Calculated properties

## fluorine-on-oxygen substitutional defect in InGaZnO4 (amorphous, low density, 4.75 g/cm³), O site, first coordination shell in the undefected structure: 2 Ga (1.83, 1.85 Å) + 1 Zn (1.90 Å)
DFT (r2SCAN) results
remark: a learned potential made the glass; not checked against measurements; one site in one model; in a larger cell the conduction band may take its electrons
E_c − ε(+1/-1): -0.60 eV